First-principles data

When c-CCH(O)CHCHCHCH/Mo(111) is calculated with rev-vdW-DF2, the shortest adsorbate-to-substrate O–Mo bond distance is 2.10 Å, the shortest adsorbate-to-substrate C–Mo bond distance is 2.14 Å, the oxygen–carbon bond length in the adsorbate is 1.45 Å and the maximum C–C bond distance in the adsorbate is 1.54 Å.